| formula | case | method | remark | result |
|---|---|---|---|---|
| polar orthorhombic (Pca21) Hf0.5Zr0.5O2 with Nd on 12.5% of the cation sites and compensating vacancies on 3.12% of the O sites | stress-free, one quasi-random Hf14Zr14Nd4O62 cell | r2SCAN+rVV10 | - | mean atomic charge of Nd from Bader analysis 2.21 e; mean atomic charge of Hf from Bader analysis 2.72 e; mean atomic charge of Zr from Bader analysis 2.68 e; mean atomic charge of O from Bader analysis -1.36 e |
| P42/nmc-phase HfO2 whose cation sites are 6.25% Nd and whose O sites are 1.56% vacant, the vacancies compensating the dopant | clamped to the polar phase's (111) plane at -2% biaxial strain, in its own lowest orientation, one quasi-random Hf30Nd2O63 cell | r2SCAN+rVV10 | the tetragonal cell is distorted, and is tetragonal only on average | mean atomic charge of Nd from Bader analysis 2.21 e; mean atomic charge of Hf from Bader analysis 2.73 e; mean atomic charge of O from Bader analysis -1.37 e |